Calculated properties

Task: estimate the r2SCAN + spin-orbit coupling result for rubidium thallium gallium chloride (RbTlGa$_2$Cl$_8$) in R-3.
Answer: hole-band spin splitting 0.00 meV, linear-in-k valence-band spin-splitting parameter 0.00 eV Å, SOC-induced conduction-band spin splitting 0.00 meV and spin-splitting strength α in the conduction band 0.00 eV Å

Q: What does r2SCAN meta-GGA give for the Hf-Rh-In compound Hf$_2$RhIn in P4/mmm?
A: The reflectance at 450 nm is 47 %, the reflectance at 550 nm is 49 %, the reflectance at 633 nm is 51 % and the reflectance at 650 nm is 51 %.

Task: estimate the r2SCAN+U shifted to the HSE06 gap result for cesium manganese oxide (Cs$_3$Mn$_2$O$_4$) in P2$_1$/c.
Answer: static refractive index n(0) 1.86, high-frequency dielectric constant 3.45, n at 589 nm 1.91, long-wavelength Δn 0.099, birefringence (λ = 589 nm) 0.120 and direct absorption edge (α = 1 μm⁻¹) 3.20 eV

Q: What does r2SCAN meta-GGA give for the La-Mg-Al compound La$_3$Mg$_2$Al in P4/mmm?
A: The magnetic moment per atom is 0.00 Bohr magnetons per atom.